compound; space group; method; orbital contribution to the magnetic moment of the most magnetic element [μB]; ΔH_mix relative to MnPt5P (P4/mmm) and MnPt5As (P4/mmm) [meV per atom]; ν_H; polycrystalline longitudinal sound velocity [km s⁻¹]; transverse sound velocity v_t of the polycrystalline aggregate [km s⁻¹]; Debye characteristic temperature from elastic data [K]
AsMn2PPt10; I4/mmm; r2SCAN; 0.023; 6.752; 0.344; 4.392; 2.139; 287.1